DFT results

| crystal | symmetry | functional | surface energy γ [J m⁻²] |
|---|---|---|---|
| LaAlN2(11-22) surface | P3121, trigonal | r²SCAN+rVV10 | 2.01 |